DFT results

Ru at a substitutional site (Ru(Ag)) in fcc Ag (1 in 27) was studied in HSE06 (remark: doubtful), where its D(E) averaged from about 0.4 eV below to about 0.4 eV above E_F equals 0.289 states/eV per atom.
Within r2SCAN, Si on the Ga site (Si(Ga)) in TiCoPtGa (#160) (1 in 8) is found to have a D(E) averaged from about 0.4 eV below to about 0.4 eV above E_F of 0.228 states/eV per atom, a total spin magnetic moment of the cell of 0.011 μ_B and a maximum site-projected spin moment of 1.705 μ_B.
Mn on the Ti site (Mn(Ti)) (12-fold site) in Ti6Ga2P (#189) (1 in 18) was studied in r²SCAN+rVV10, where its D(E) averaged from about 0.4 eV below to about 0.4 eV above E_F equals 0.733 states/eV per atom.
Within rev-vdW-DF2, As substituting for Ge (next to 1 Si and 3 Sn) in Sn7Ge2Si5 (R3m) (1 in 6) is found to have a D(E) averaged from about 0.4 eV below to about 0.4 eV above E_F of 0.187 states/eV per atom.